compound & symmetry & case & theory & quadrupole coupling eQVzz/h of ¹⁴N [MHz] & net spin on the atom (in its Voronoi cell) [electrons] \\
\hline
beta-silicon nitride & P63/m & Pt dopant on a Si site, charge +1, spin 1/2, about Cs symmetry, nucleus: N with 3 Si at 1.71 to 1.73 Å, 4.39 Å from the atom with the most spin & r2SCAN on HSE06 geometries & -1.96 & 0.030 \\